DFT results

- Hf2LuNbO8 (I-4): r²SCAN+rVV10 theoretical minimum direct energy gap 3.877 eV
- MgO6SrWY (Cm): LDA DOS within ~0.2 eV of EF 0.505 states/eV per atom
- Y4Ti4Pb3Ge (I4mm): HSE06 (remark: doubtful) V/N 24 Å^3/atom
- BrF2Na3 (P-3m1): r²SCAN (remark: without LO-TO splitting) highest optical phonon frequency at Γ 311 cm⁻¹
- BaCaGa (P4/nmm): HSE06 incompressibility 20 GPa
- CaF6W (P312): PBEsol V/N 15 Å^3/atom
- wakefieldite (O4VY): HSE06+BSE lowest direct exciton binding energy 1.082 eV, first bright exciton energy EX 3.925 eV, refractive index n at 589 nm with electron-hole interaction 2.118 [experiment: refractive index = 1.98 (zircon type, at 589 nm, synthetic)]
- AgCoIr (I4mm): HSE06 DOS within ~0.2 eV of EF 0.350 states/eV per atom, near-EF spin polarization -20.84 %, maximum local spin moment 2.294 Bohr magnetons
- ordered PtAl0.5Ga0.5Ge (P-4m2): PET-MAD-S 1.6 (machine-learned potential) frequency of the highest optical mode at Γ in the computed cell 282.8 cm⁻¹, energy of mixing ΔE_mix (reference states: PtAlGe and PtGaGe, both in space group F-43m) 0.257 meV per atom
- InIr2Zr (P4/mmm): vdW-DF3-opt1 ΔHf -0.6 eV atom⁻¹
- O2SrV (R-3m), on the lattice of CaVO2: PBEsol net spin moment 0.6 μB per atom
- Ni2Sc3Zn (P4/mmm): r²SCAN DOS within ~0.4 eV of EF 0.648 states/eV per atom, frequency of the highest optical mode at Γ in the computed cell 264.3 cm⁻¹
- ordered Mg0.4Hg0.2Zn0.4Te (R3m), at 2 GPa: MN12-SX theoretical energy band gap 1.6 eV
- KTlS (P3m1): HSE06 electron effective mass m* 0.29 m_0
- F5KNaORbTi (Imm2): SevenNet-l3i5+D3(BJ) (machine-learned potential) ΔHf -3.1 eV atom⁻¹
- ScC3O6H3 (R3m), on the lattice of YC3O6H3: PBEsol (remark: without LO-TO splitting) highest optical phonon frequency at Γ 2932 cm⁻¹